{"compound": "the reaction 2 Al(CH3)3(g) + 5 MoO2I2(g) → Mo(s) + 4 MoOI2(g) + 2 AlI(g) + 6 CO(g) + 9 H2(g)", "method": "CCSD(T) with measured sublimation enthalpies", "reaction enthalpy at 298 K [eV]": 14.11}